rev-vdW-DF2 predicts that H adatom on Ru(101̄5) precovered with 8.9 O atoms per nm² (1.35 nm² cell) (remark: the search may have missed a lower arrangement of the layer) has a smallest bond length between H of the adsorbate and Ru of the surface of 1.79 Å.